Simulation summary

compound, symmetry, functional, result
monoclinic C₃H₅AuClN, P2₁/m, r2SCAN+rVV10, m_h* (harmonic average over directions) 4.038 m0
monoclinic Zr₃Ir₂Si₄, C2/m, DFT-PBEsol, N(E) within ~0.2 eV of E_F 0.431 states/eV per atom